Computed values

According to RPBE, Cr2SeTe (Amm2) has a net spin moment of 0.00 μB per atom.

According to MACE-MPA-0 (machine-learned potential), ordered Sn0.3Si0.2Ge0.5 (R3m, rhombohedral) has an isotropic shear modulus μ (Hill approximation) of 25.89 GPa, a Hill Young's modulus EH of 68.32 GPa, an elastic constant C11 of 104.6 GPa, an elastic constant C12 of 48.69 GPa, an elastic constant C13 of 39.06 GPa and an elastic constant C33 of 105.2 GPa.

At the MACE-MPA-0 (machine-learned potential) level, zinc-blende Si0.5Ge0.5 shows a bulk elastic modulus of 75 GPa.

In experiments on WO3 (P21/c), the formation enthalpy is -200 kcal/mol. At the WC level, tungstic oxide (Im-3, cubic) shows a ΔEf of -2.19 eV per atom.

According to r2SCAN+rVV10, ordered W0.75Mo0.25S0.25Se1.75 (P3m1, trigonal) (+2% biaxial strain in the (0001) plane) has a hole effective mass mh* harmonically averaged over directions of 0.820 mₑ.

At the SevenNet-0 (machine-learned potential) level, Cu2InScO4 (P-3m1, trigonal) shows an elastic constant C44 of 14.16 GPa, a VRH Poisson's ratio of 0.382, a longitudinal sound velocity vl (polycrystalline) of 5.687 km/s, a speed of sound (shear waves, polycrystal) of 2.483 km/s and a Debye temperature from elastic constants of 349.5 K.

At the PET-OMAD-S+D3(BJ) (machine-learned potential) level, LaCuOS (P4/nmm) shows a lowest optical phonon frequency at Γ (imaginary shown as negative) of 33.92 cm^-1.

At the rigid-ion Morse (force field) level, ilmenite-type ZnTiO3 (R-3) shows a mean atomic volume of 10.4 Å³ per atom.

According to PET-MAD-S 1.6 (machine-learned potential), NbV2Si6 (C2/m, monoclinic) has a lowest optical phonon frequency at Γ (imaginary shown as negative) of 173.1 cm^-1.

According to r2SCAN, BaBi2V2O9 (Cmc2_1, orthorhombic) has a net spin moment of 0.00 μB per atom.

At the rev-vdW-DF2 level, 1T-PdSe2 (P-3m1) shows a DOS within ~0.2 eV of EF of 0.422 states/eV per atom, a ⟨vF⟩ of 5.662 10⁵ m/s, a polarization-averaged intraband plasma energy of 5.049 eV, a bare in-plane plasma frequency ωp,ab of 5.231 eV, a Drude ħω_p (c-axis component) of 4.663 eV and a directionally averaged resistivity–mean free path product of 13.63 10⁻¹⁶ Ω m².

According to PBE, Tm3Cr11C4 (Cmmm, orthorhombic) has a mean atomic volume of 12.4 Å³ per atom.

At the PW91 level, Lu2CuGa8 (P4/mmm, tetragonal) shows a DOS within ~0.4 eV of EF of 0.373 states/eV per atom.

According to EAM (force field), Fe2PtPdNi2 (P2/m) has a mean atomic volume of 12.4 Å³ per atom.

At the LDA level, LuHf2NbO8 (Cmm2, orthorhombic) (on the lattice of TiHf2NbO8) shows a computed Eg of 2.90 eV.

According to PBEsol, Zr2CN (P4/mmm, tetragonal) (on the lattice of Nb2CN) has a DOS within ~0.2 eV of EF of 0.229 states/eV per atom.